Computed values

Calculations on a pair of substitutional Ru and P atoms on the Cu sublattice of cubic Cu (copper) [Fm$\bar{3}$m] (108-site supercell) with PBEsol on rescaled r2SCAN geometries (remark: the same calculation in r2SCAN missed its lab check on indium's pairs in Cu and Ag) yield a binding energy of the lowest-energy configuration found (positive = attractive) of 0.374 eV.